Computed values

crystal; space group; method; result
Y6PtAs2Se3; C2/m; r²SCAN; "interband part of Im ε(ω) at a photon energy of 0.5 eV 50; interband part of Im ε(ω) at a photon energy of 0.75 eV 25; interband part of Im ε(ω) at a photon energy of 1 eV 14; interband part of Im ε(ω) at a photon energy of 1.25 eV 9.6; interband part of Im ε(ω) at a photon energy of 1.5 eV 6.2; interband part of Im ε(ω) at a photon energy of 2 eV 4.6"
CsCl-type YbIr; -; r²SCAN; "interband part of Im ε(ω) at a photon energy of 3 eV 6.7; interband part of Im ε(ω) at a photon energy of 5 eV 10"
ThMg3Rh4; R-3m; r²SCAN; "interband part of Im ε(ω) at a photon energy of 3 eV 15; interband part of Im ε(ω) at a photon energy of 5 eV 7.7"
GdRh2B2C; I4/mmm; r²SCAN; "interband part of Im ε(ω) at a photon energy of 3 eV 14; interband part of Im ε(ω) at a photon energy of 5 eV 6.4"